According to r2SCAN, Ni2Sc3B2N3 (I4/mmm) has a total magnetic moment per atom of 0.00 μB per atom.
According to HSE06, RaBaPbTeO6 (I-4) has a cell volume per atom of 16.4 Å³ per atom.
At the r2SCAN level, Ba2MgB6O12 (R-3) shows a ΔHf of -2.87 eV/atom.
According to r2SCAN, MnCoGe (F-43m) has a cell volume per atom of 14.2 Å³ per atom.
At the HSE06 level, RbLi3SiO4 (P2) shows a calculated smallest direct gap of 6.36 eV.
At the r2SCAN+rVV10 level, SrPdF4 (I4/mcm) shows a total magnetic moment per atom of 0.00 μB per atom.
At the PBE level, Rb2NiFeO4 (I-4) shows a highest magnetic moment on any atom of 2.89 μB and a volume magnetization μ0M of 0.17 T.
At the r2SCAN level, RbMgAlF6 (Imma) shows a cell volume per atom of 13.7 Å³ per atom.
According to r2SCAN+rVV10, Tl4TeO5 (P21) has a ΔHf of -0.95 eV/atom.
At the PBE level, Sr2CoO3Br (P4/nmm) shows a crystallographic density Dx of 4.75 g cm⁻³, an E_compound − E_competing phases of 31 meV per atom and an atomisation energy per atom of 4.74 eV/atom.
At the the RPA on formation and cohesion (on PBEsol's orbitals) level, full-Heusler Ba2AuSb shows a formation energy from exact exchange plus RPA correlation (EXX+RPA) of -1.06 eV/atom and a RPA cohesive energy of 3.42 eV/atom.
According to r2SCAN+rVV10, CsV2NSe2 (P4/mmm) has a ΔHf of -1.25 eV/atom.
According to r2SCAN+rVV10, La2TeO6 (P21) (spin-paired calculation) has a cell volume per atom of 15.1 Å³ per atom.
At the r2SCAN level, Cu3O4 (Pm-3n) shows a crystallographic density Dx of 5.87 g cm⁻³, an atomisation energy per atom of 3.81 eV/atom and a total DOS at the Fermi energy of 0.45 per eV per atom.
According to r2SCAN, Sc2Pt2Al (Immm) (spin-paired calculation) has a crystallographic density Dx of 9.24 g cm⁻³, an atomisation energy per atom of 5.80 eV/atom and a total DOS at the Fermi energy of 0.515 per eV per atom.
According to r2SCAN+rVV10, Cs2NiSnCl6 (P-6m2) has a cell volume per atom of 28.8 Å³ per atom.